r2SCAN meta-GGA predicts that Zn_i diffusion in hafnium diboride (HfB2) (No. 191) has a magnetic moment of Zn (in the lowest state) of 0 μB, a relaxation volume (in the lowest state) of 22.8 Å³ and a shortest Zn-B distance (in the lowest state) of 2.00 Å.
r2SCAN meta-GGA gives Zn_i diffusion in Ta2AlC (No. 194) a magnetic moment of Zn (in the lowest state) of 0 μB, a relaxation volume (in the lowest state) of 9.8 Å³, a shortest Zn-Al distance (in the lowest state) of 2.27 Å and a shortest Zn-Ta distance (in the lowest state) of 2.80 Å.